MACE-MPA-0 (machine-learned potential) run on CdPb5Se3Te3 [P3m1, trigonal] finished: bulk modulus B = 41 GPa
SOGGA run on Fe6SiN2 [P-31m, trigonal], pressure: 15 GPa finished: net spin moment = 0.8 Bohr magnetons per atom
MVS run on Co4Si [I4/m, tetragonal], in the ferromagnetic phase finished: electronic DOS in a window of about ±0.4 eV centered on the Fermi energy = 1.081 states/eV per atom, near-EF spin polarization = -69.36 %, maximum local spin moment = 1.656 Bohr magnetons
EV93 run on Mg2Hg3ZnS6 [P3m1] finished: me* = 0.17 m_0
r2SCAN run on W3Ti2Si2C7 [R3m], -1% uniaxial strain along [0001] finished: mean ε_trans = 0.331 %
HSE06 run on CoGe2 [I4/mmm, tetragonal] finished: bulk modulus B = 137 GPa
r2SCAN run on Au5Ir3 [P4/mmm, tetragonal] finished: formation energy from the elements = 0.4 eV/atom
LDA run on Cu3TiZr2 [P4/mmm, tetragonal] finished: calculated VBM–CBM gap = 0.0 eV